First-principles data

[r2SCAN+rVV10] TeSe2 (space group C2/m): CBM effective mass = 0.29 m_0
[r2SCAN+U+rVV10] sodium thallium titanium chloride NaTl2TiCl6 (space group P-1): CBM effective mass = 6.70 m_0